{"formula": "GdCoRuGe2", "sg": "I-4m2", "xc": "DFT-r2SCAN", "energy of formation [eV per atom]": -0.59}
{"formula": "In2GeTe", "sg": "I-42d, No. 122", "xc": "a learned potential, Reuss's bound at 300 K, on a structure that the potential relaxed and DFT didn't", "Reuss bulk modulus at 300 K by a learned potential [GPa]": 45.1}
{"formula": "CaFeC", "sg": "P4/nmm, No. 129", "xc": "r2SCAN with spin-orbit coupling, self-consistent", "self-consistent anisotropy constant K in r2SCAN [MJ/m³]": -0.12, "self-consistent anisotropy energy per magnetic atom in r2SCAN [meV]": -0.0361}
{"formula": "ZrTaN", "sg": "P4/nmm, No. 129", "xc": "anisotropic Eliashberg theory in r2SCAN", "superconducting temperature by anisotropic Eliashberg theory in r2SCAN [K]": 4.7}